Simulation summary

Q: What does PBEsol+U give for calcite-type aluminum orthoborate?
A: The electron band mass is 0.85 mₑ.